DFT results

Task: estimate the r2SCAN meta-GGA result for Ba2LaSbO6 (space group R-3).
Answer: electron occupation of the 5p subshell per barium atom 5.9, Ba 5p-band center vs. VBM (occupied states) -10.71 eV, electron occupation of the 5d subshell per lanthanum atom 1.4, La 5d-band center vs. VBM (occupied states) -2.19 eV, electron occupation of the 4f subshell per lanthanum atom 0.3 and La 4f-band center vs. VBM (occupied states) -1.17 eV

Task: estimate the r2SCAN+rVV10 result for GeTeSe (space group Pmm2).
Answer: electron occupation of the 4s subshell per germanium atom 1.4, EF-referenced center of mass of the occupied Ge 4s partial DOS -10.06 eV, electron occupation of the 4p subshell per germanium atom 2.4, electron occupation of the 5s subshell per tellurium atom 1.8, EF-referenced center of mass of the occupied Te 5s partial DOS -11.56 eV and electron occupation of the 5p subshell per tellurium atom 4.1

Task: estimate the r2SCAN meta-GGA result for Ba3Te2O9 (space group R-3c).
Answer: electron occupation of the 2p subshell per oxygen atom 5.1 and O 2p-band center vs. VBM (occupied states) -1.83 eV

Task: estimate the r2SCAN meta-GGA result for TaV3Ga2C2 (space group P3m1).
Answer: electron occupation of the 4p subshell per gallium atom 2.3, EF-referenced center of mass of the occupied Ga 4p partial DOS -3.45 eV, electron occupation of the 2p subshell per carbon atom 3.3 and EF-referenced center of mass of the occupied C 2p partial DOS -4.78 eV